Calculated properties

## ordered Mo$_{0.25}$W$_{0.75}$O$_3$ [Im-3m]
CHGNet 0.3.0 (machine-learned potential) results
G$_{Hill}$: 92.78 GPa
polycrystalline Young's modulus (Hill): 239.2 GPa
highest Γ-point phonon frequency of the simulation cell: 984.0 1/cm
ν$_H$: 0.289
longitudinal sound velocity v$_l$ (polycrystalline): 7.183 km/s
polycrystalline shear wave velocity: 3.913 km/s

## Sc2TaNbO8 [C2]
MACE-MPA-0 (machine-learned potential) results
G$_{Hill}$: 44.21 GPa
polycrystalline Young's modulus (Hill): 120.4 GPa
highest Γ-point phonon frequency of the simulation cell: 784.8 1/cm
mixing enthalpy with respect to C2/c ScTaO$_4$ and C2/c ScNbO$_4$: -0.564 meV per atom
ν$_H$: 0.362
longitudinal sound velocity v$_l$ (polycrystalline): 5.851 km/s

## Ag$_2$Cu$_3$NiSn$_2$ [Amm2]
PET-OMat-S (machine-learned potential) results
G$_{Hill}$: 29.77 GPa
polycrystalline Young's modulus (Hill): 81.01 GPa
ν$_H$: 0.361

## LiCaHSiO$_4$ [P2$_1$]
MACE-MPA-0+D3(BJ) (machine-learned potential) results
G$_{Hill}$: 51.84 GPa
polycrystalline Young's modulus (Hill): 128.5 GPa
highest Γ-point phonon frequency of the simulation cell: 2093 1/cm
ν$_H$: 0.239
longitudinal sound velocity v$_l$ (polycrystalline): 7.499 km/s
polycrystalline shear wave velocity: 4.390 km/s